Calculated properties

Within r2SCAN+U, triclinic K$_5$Np$_2$F$_{12}$ in P-1, triclinic is found to have an average volume per atom of 18 Å3/atom.
CaSc3Pd4 in R-3m was studied in r2SCAN meta-GGA, where its average volume per atom equals 19 Å3/atom.
Within r2SCAN meta-GGA, orthorhombic In$_3$Ga$_8$ in Immm, orthorhombic is found to have an average volume per atom of 21 Å3/atom.
orthorhombic C$_{14}$H$_{15}$NO$_2$ in Aea2, orthorhombic was studied in r2SCAN+rVV10, where its average volume per atom equals 9 Å3/atom.
Within r2SCAN+rVV10, CsYZnCl6 in P312 is found to have an average volume per atom of 32 Å3/atom.
Within r2SCAN meta-GGA, MgIn4Bi in Cmcm is found to have an average volume per atom of 27 Å3/atom.
Within r2SCAN meta-GGA, triclinic AgGa$_3$Al$_3$ in P-1, triclinic is found to have an average volume per atom of 17 Å3/atom.
Within r2SCAN meta-GGA, Sr2AgZn3Si4 in P-4m2 is found to have an average volume per atom of 19 Å3/atom.
tetragonal FeCo$_2$PtN in P4/mmm, tetragonal was studied in r2SCAN meta-GGA, where its average volume per atom equals 11 Å3/atom.
tetragonal VCrRh$_6$ in P4/mmm, tetragonal was studied in r2SCAN meta-GGA, where its average volume per atom equals 14 Å3/atom.
Within r2SCAN meta-GGA, tetragonal LaNiIn$_5$ in P4/mmm, tetragonal is found to have an average volume per atom of 24 Å3/atom.
Within r2SCAN meta-GGA, Ca2Sn in P63/mmc is found to have an average volume per atom of 30 Å3/atom.
Within r2SCAN meta-GGA, orthorhombic ScNiIn in Pmma, orthorhombic is found to have an average volume per atom of 18 Å3/atom.
Within r2SCAN+rVV10, monoclinic Sr$_3$Pb$_2$SnSe$_6$ in C2/m, monoclinic is found to have an average volume per atom of 30 Å3/atom.
LaNiRuP2 in I-4m2 was studied in r2SCAN meta-GGA, where its average volume per atom equals 17 Å3/atom.
TaVCo2Sn2 in Pm was studied in r2SCAN meta-GGA, where its average volume per atom equals 17 Å3/atom.
orthorhombic SrRhBi$_2$ in Cmcm, orthorhombic was studied in r2SCAN+rVV10, where its average volume per atom equals 28 Å3/atom.
cubic VFeRuZn in F-43m, cubic was studied in r2SCAN meta-GGA, where its average volume per atom equals 13 Å3/atom.
rhombohedral Au$_6$Zn in R-3m, rhombohedral was studied in r2SCAN meta-GGA, where its average volume per atom equals 17 Å3/atom.
Within r2SCAN meta-GGA, orthorhombic MnFeAl in Pnma, orthorhombic is found to have an average volume per atom of 13 Å3/atom.
Within r2SCAN meta-GGA, tetragonal Pd$_{12}$Sn$_3$Bi in P4/mmm, tetragonal is found to have an average volume per atom of 16 Å3/atom.
monoclinic CsRu(SO$_4$)$_2$ in C2/m, monoclinic was studied in r2SCAN meta-GGA, where its average volume per atom equals 15 Å3/atom.
orthorhombic SrPt$_2$Al$_5$ in Immm, orthorhombic was studied in r2SCAN meta-GGA, where its average volume per atom equals 19 Å3/atom.
Within r2SCAN meta-GGA, monoclinic Li$_3$Mg$_2$BrO$_6$ in C2/m, monoclinic is found to have an average volume per atom of 9 Å3/atom.